* slab model of the orthorhombic Pca21 HfO2 (001) surface (free-standing, 6 cation layers), polar axis c, in-plane lattice relaxed, with areas as cut, with 1 × (OH⁻ added on the positive face and H⁺ added on the negative face) per 26 Å² cell: HSE06 on r2SCAN+rVV10 geometries (remark: not checked against measurements; sensitive to the arrangement of H; the k-mesh can miss a band edge) bulk-based EA of the positively polarized surface 1.45 eV, electron affinity χ of the negatively poled surface, referenced to the bulk conduction band minimum 1.25 eV
* vacuum-separated Hf0.5Zr0.5O2 (-111) slab containing 5 cation layers and constructed from the monoclinic structure (space group P21/c), alternating planes of hafnium and zirconium, 1 by 2 cell, pristine surfaces: one-shot HSE06 on r2SCAN+rVV10 orbitals and geometries (remark: not checked against measurements; the k-mesh can miss a band edge) EA (bulk band edge, mean of both faces) 2.50 eV
* freestanding (001)-oriented tetragonal ZrO2 (P42/nmc) thin film with a thickness of 6 cation layers, indices for (a, b, c) = (3.6, 3.6, 5.2) Å, 2 HCl(ads) per 26 Å² on each side: HSE06 on r2SCAN+rVV10 geometries (remark: not checked against measurements; sensitive to the arrangement of H; the k-mesh can miss a band edge) EA (bulk band edge, mean of both faces) 4.28 eV
* unsupported (001) slab of rutile TiO2 (space group P42/mnm) containing 5 cation layers, unpassivated: one-shot HSE06 on r2SCAN+rVV10 orbitals and geometries (remark: not checked against measurements; one-shot gaps come out too wide in this compound; the k-mesh can miss a band edge) E_vac − E_CBM averaged over both faces 2.99 eV, computed electronic band gap (counting any surface states) 3.85 eV